| Crystal | Space group | System | experiment | Functional | Remark | Result |
|---|---|---|---|---|---|---|
| Ge2GaSbTe5 | No. 160 | - | - | r2SCAN+rVV10 | - | density 6.268 g/cm³; mean distance to the nearest neighbour 2.854 Å; lattice constant a 4.154 Å; lattice constant c 51.85 Å; mean distance from the Ga site to its 6 nearest neighbours 2.874 Å |
| bismuth orthoniobate | No. 65 | - | BiNbO4 (phase not stated): density 7.297 g/cm³ (from XRD lattice parameters) | GGA-PBEsol | - | density 7.225 g/cm³; mean distance to the nearest neighbour 2.035 Å; lattice constant a 7.177 Å; lattice constant b 7.274 Å; lattice constant c 3.222 Å; mean distance from the Nb site to its 6 nearest neighbours 2.011 Å |
| δ-vanadium(III) nitride | - | - | density 6.101 g/cm³ (NaCl type, powder, 302 K, X-ray diffraction), a = 4.128 Å (NaCl type) | GGA-PBE | - | density 6.189 g/cm³; mean distance to the nearest neighbour 2.058 Å; lattice constant a 4.115 Å; mean distance from the V site to its 6 nearest neighbours 2.058 Å |
| Na3BiSbCl9 | No. 156 | - | - | GGA-PBE | - | density 2.376 g/cm³; mean distance to the nearest neighbour 2.646 Å; lattice constant a 7.865 Å; lattice constant c 9.377 Å; mean distance from the Na site to its 12 nearest neighbours 3.889 Å |
| VFeTiO5 | No. 8 | - | - | GGA-PBEsol | - | density 4.437 g/cm³; mean distance to the nearest neighbour 1.883 Å; lattice constant a 9.751 Å; lattice constant b 3.595 Å; lattice constant c 10.02 Å; β of the conventional cell 90.00 ° |
| CuTa3O8 | Pmmn | - | - | GGA-PBEsol | - | density 7.824 g/cm³; mean distance to the nearest neighbour 1.882 Å; lattice constant a 3.751 Å; lattice constant b 8.590 Å; lattice constant c 9.675 Å; mean distance from the Cu site to its 5 nearest neighbours 2.242 Å |
| NiPdSi2 | No. 11 | - | - | GGA-PBE | - | density 6.713 g/cm³; mean distance to the nearest neighbour 2.351 Å; lattice constant a 5.443 Å; lattice constant b 3.399 Å; lattice constant c 5.917 Å; β of the conventional cell 90.47 ° |
| Sn3SSe5 | P3m1 | - | - | rev-vdW-DF2 | - | density 5.617 g/cm³; mean distance to the nearest neighbour 2.716 Å; lattice constant a 3.836 Å; lattice constant c 18.17 Å; mean distance from the Sn site to its 6 nearest neighbours 2.721 Å |
| NdRh3C | No. 221 | biaxially strained by -1.5% in the (001) plane | - | GGA-PBEsol | - | density 10.80 g/cm³; mean distance to the nearest neighbour 2.237 Å; shortest distance from Nd to its first shell of neighbours 2.905 Å; longest distance from Nd to its first shell of neighbours 2.951 Å; strain normal to the (001) plane 1.570 % |
| CuCNTe | R3m | - | - | GGA-PBEsol | - | density 3.950 g/cm³; mean distance to the nearest neighbour 1.567 Å; lattice constant a 4.271 Å; lattice constant c 17.34 Å; mean distance from the Te site to its first shell of neighbours 2.047 Å |
| InGa2N3 | C222 | - | - | r²SCAN | - | density 6.470 g/cm³; mean distance to the nearest neighbour 1.991 Å; lattice constant a 4.661 Å; lattice constant b 13.95 Å; lattice constant c 4.677 Å |
| VSiCSn | No. 25 | - | - | GGA-PBEsol | not the ground state; doubtful | density 5.536 g/cm³; mean distance to the nearest neighbour 2.101 Å; lattice constant a 2.950 Å; lattice constant b 3.033 Å; lattice constant c 7.033 Å; mean distance from the V site to its 4 nearest neighbours 2.655 Å |
| LiNi4Au2Cd | Pmmm | - | - | LDA | - | density 12.00 g/cm³; mean distance to the nearest neighbour 2.571 Å; lattice constant a 2.755 Å; lattice constant b 5.400 Å; lattice constant c 6.961 Å; mean distance from the Ni site to its 12 nearest neighbours 2.641 Å |
| Hf3SiO8 | No. 12 | - | - | GGA-PBEsol | - | density 8.606 g/cm³; mean distance to the nearest neighbour 1.910 Å; lattice constant a 9.183 Å; lattice constant b 6.182 Å; lattice constant c 4.701 Å; β of the conventional cell 90.25 ° |
| Hf3Ta5N8 | No. 25 | - | - | GGA-PBEsol | - | density 14.97 g/cm³; mean distance to the nearest neighbour 2.193 Å; lattice constant a 3.005 Å; lattice constant b 10.99 Å; lattice constant c 5.214 Å; mean distance from the Ta site to its 6 nearest neighbours 2.198 Å |
| CuPt-ordered Ga2SbAs | - | - | - | GGA-PBEsol | - | density 5.386 g/cm³; mean distance to the nearest neighbour 2.513 Å; lattice constant a 4.175 Å; lattice constant c 20.59 Å; mean distance from the Sb site to its 4 nearest neighbours 2.610 Å |
| Na6GeTe | No. 47 | - | - | GGA-PBEsol | - | density 1.875 g/cm³; mean distance to the nearest neighbour 2.918 Å; lattice constant a 5.423 Å; lattice constant b 5.877 Å; lattice constant c 9.398 Å; mean distance from the Ge site to its 8 nearest neighbours 3.002 Å |
| SrZrAs2 | R-3m | - | - | GGA-PBEsol | - | density 5.667 g/cm³; mean distance to the nearest neighbour 2.821 Å; lattice constant a 3.979 Å; lattice constant c 21.08 Å; mean distance from the As site to its 6 nearest neighbours 2.899 Å |
| RuNiPtAl2 | No. 107 | - | - | GGA-PBE | - | density 9.813 g/cm³; mean distance to the nearest neighbour 2.496 Å; lattice constant a 3.120 Å; lattice constant c 14.21 Å; mean distance from the Pt site to its 14 nearest neighbours 2.849 Å |
| Ga3SbN4 | P-43m | - | - | GGA-PBEsol | - | density 6.159 g/cm³; mean distance to the nearest neighbour 2.016 Å; lattice constant a 4.708 Å; mean distance from the Sb site to its 4 nearest neighbours 2.205 Å |
| CdMnSe2 | R3m | - | - | GGA-PBE | not the ground state | density 4.869 g/cm³; mean distance to the nearest neighbour 2.581 Å; lattice constant a 4.294 Å; lattice constant c 20.85 Å; mean distance from the Se site to its 4 nearest neighbours 2.624 Å |
| 1T-TiSSe | No. 156 | - | - | rev-vdW-DF2 | - | density 4.359 g/cm³; mean distance to the nearest neighbour 2.461 Å; lattice constant a 3.449 Å; lattice constant c 5.875 Å; mean distance from the Ti site to its 6 nearest neighbours 2.488 Å |
| Sr2HfSnO6 | No. 225 | - | - | GGA-PBE | - | density 6.736 g/cm³; mean distance to the nearest neighbour 2.232 Å; lattice constant a 8.245 Å; mean distance from the Hf site to its 6 nearest neighbours 2.060 Å |
| PbTi2NbO6 | No. 155 | - | - | GGA-PBE | - | density 6.810 g/cm³; mean distance to the nearest neighbour 2.006 Å; lattice constant a 5.715 Å; lattice constant c 12.72 Å; mean distance from the Nb site to its 3 nearest neighbours 1.992 Å |
| TaZrPt2Te8 | No. 10 | - | - | GGA-PBEsol | - | density 8.717 g/cm³; mean distance to the nearest neighbour 2.739 Å; lattice constant a 5.986 Å; lattice constant b 7.861 Å; lattice constant c 6.814 Å; β of the conventional cell 90.79 ° |
| NbPI | No. 187 | - | - | PBE+D3(BJ) | - | density 6.377 g/cm³; mean distance to the nearest neighbour 2.664 Å; lattice constant a 3.478 Å; lattice constant c 12.47 Å; mean distance from the I site to its 3 nearest neighbours 2.820 Å |
| HgTe | P63/mmc | - | HgTe (zincblende, F-43m): density 8.12 g/cm³ (calculated from unit cell) | r²SCAN | - | density 7.470 g/cm³; mean distance to the nearest neighbour 2.779 Å; shortest distance from Hg to another atom 2.779 Å |
| VSi2 | I4/mmm | - | VSi2 (C40, P6222): density 4.63 g/cm³ | GGA-PBEsol | - | density 4.701 g/cm³; mean distance to the nearest neighbour 2.550 Å; lattice constant a 3.120 Å; lattice constant c 7.773 Å; shortest distance from V to another atom 2.550 Å |
| Ag3NbS4 | No. 215 | - | - | GGA-PBEsol | - | density 4.327 g/cm³; mean distance to the nearest neighbour 2.398 Å; lattice constant a 5.935 Å; mean distance from the Ag site to its 4 nearest neighbours 2.502 Å |
| Cs2TlBiCl6 | Fm-3m | - | - | GGA-PBE | - | density 3.817 g/cm³; mean distance to the nearest neighbour 3.033 Å; lattice constant a 11.58 Å; mean distance from the Cl site to its 2 nearest neighbours 2.894 Å |
| LiNbSO | Imm2 | - | - | GGA-PBE | - | density 3.885 g/cm³; mean distance to the nearest neighbour 2.111 Å; lattice constant a 7.147 Å; lattice constant b 7.364 Å; lattice constant c 9.610 Å |
| CsNaF2 | No. 123 | - | - | GGA-PBE | - | density 3.511 g/cm³; mean distance to the nearest neighbour 2.821 Å; lattice constant a 4.032 Å; lattice constant c 5.641 Å; mean distance from the Na site to its 6 nearest neighbours 2.841 Å |